## Si(100)-(2×1), with one H on each dimer atom, reaction Si-H* + Ru(dmpd)2 → Si-Ru(dmpd)* + Hdmpd (with further changes of bonds; Ru(dmpd)2 = bis(2,4-dimethylpentadienyl)ruthenium), 1.18 nm² cell, gas at 10 Pa
transition-state theory on HSE06-D3(BJ)//r2SCAN+rVV10 results
remark: r2SCAN+rVV10 missed its lab check on sticking probabilities; a lower path may exist; crowded by its periodic images; the saddle may be that of another motion
log10 of the rate constant of the reaction from the adsorbed state in s⁻¹ (250 °C): -0.1
log10 of the reverse rate constant in s⁻¹ (250 °C): -0.1
log10 of the reaction probability per collision (250 °C): -11.6

## amorphous HfO2 with 6.7 OH/nm², reaction SiMe2(nOct)(NMe2) → SiMe2(nOct)* + NMe2* (SiMe2(nOct)(NMe2) = (dimethylamino)dimethyl(octyl)silane), 2.39 nm² supercell, gas pressure 10 Pa
transition-state theory on rev-vdW-DF2//r2SCAN+rVV10 results
remark: this method missed its lab check on sticking probabilities; includes a rearrangement of the surface; one patch of a glass that a learned potential made; with estimated vibrations
log10 of the rate constant of the reaction from the adsorbed state in s⁻¹ (250 °C): -5.8

## CpCo(CO)2-exposed amorphous Al2O3 (7.2 OH·nm⁻²) carrying O-Co(CO)2* from reaction with O-H*, with CpH released, reaction Co(CO)2* + H2 → CoH(CO)2* + H* (with that H on an atom that held the fragment), 1.11 nm² supercell, gas pressure 10 Pa
transition-state theory on HSE06-D3(BJ)//r2SCAN+rVV10 results
remark: not checked against measurements; one patch of a glass that a learned potential made; the slab has a lower form; with estimated vibrations
log10 of the rate constant of the reaction from the adsorbed state in s⁻¹ (250 °C): 2.9

## clean (111) facet of Cu, reaction HfCp2Me2 → HfC11H13* + CH3* (HfCp2Me2 = bis(cyclopentadienyl)dimethylhafnium) at a full inhibitor layer of butanethiol (bound by BuSH → C4H9S* + ½ H2; 6.1 per nm²), less one molecule per cell,, 1.48 nm² supercell, gas pressure 10 Pa
transition-state theory on optB88-vdW//r2SCAN+rVV10 results
remark: not checked against measurements; a surface atom is drawn up, over an unknown barrier; from a constrained structure, not a true saddle; the inhibitors move aside, over an unknown barrier; with estimated vibrations
log10 of the rate constant of the reaction from the adsorbed state in s⁻¹ (250 °C): -39.9

## clean (0001) facet of Ru, reaction Ru(acac)3 → Ru(acac)2* + acac* (Ru(acac)3 = tris(acetylacetonato)ruthenium), 1.57 nm² supercell, gas pressure 10 Pa
transition-state theory on rev-vdW-DF2//r2SCAN+rVV10 results
remark: this method missed its lab check on sticking probabilities; a higher saddle may lie on the way; crowded by its periodic images; the adsorbed molecule has a nearly broken bond
log10 of the rate constant of the reaction from the adsorbed state in s⁻¹ (250 °C): 3.8

## amorphous SiO2 with 4.1 OH per nm², carrying the product of O-H* + Mo(MeCp)(CO)2(NO) → O-Mo(CO)2(NO)* + MeCpH, reaction Mo(CO)2(NO)* + H2 → MoH(CO)2(NO)* + H* (with that H on an atom that held the fragment), 1.45 nm² supercell, gas pressure 10 Pa
transition-state theory on rev-vdW-DF2//r2SCAN+rVV10 results
remark: not checked against measurements; one patch of a glass that a learned potential made; the slab has a lower form; with estimated vibrations
log10 of the rate constant of the reaction from the adsorbed state in s⁻¹ (250 °C): 4.1

## TiN(111) with θ(O) = 1 at the next N sites and θ(H) = 1/3 on top of the O, reaction Mo(PhEt)2 → Mo(PhEt)* + PhEt (Mo(PhEt)2 = bis(ethylbenzene)molybdenum), 1.62 nm² supercell, gas pressure 10 Pa
transition-state theory on rev-vdW-DF2//r2SCAN+rVV10 results
remark: this method missed its lab check on sticking probabilities; from a constrained structure, not a true saddle; its electronic state is in doubt; with estimated vibrations
log10 of the rate constant of the reaction from the adsorbed state in s⁻¹ (250 °C): -14.7

## clean (110) facet of W, reaction WF6 → WF5* + F* at a full inhibitor layer of aniline (bound by aniline → C6H6N* + ½ H2; 2.7 per nm²), 1.48 nm² supercell, gas pressure 10 Pa
transition-state theory on optB88-vdW//r2SCAN+rVV10 results
remark: not checked against measurements; from a constrained structure, not a true saddle; the adsorbed precursor is ionized, so this holds only at about one per cell; the inhibitors move aside, over an unknown barrier; the top may be a constrained point on the way into the layer; with estimated vibrations
log10 of the rate constant of the reaction from the adsorbed state in s⁻¹ (400 °C): 8.2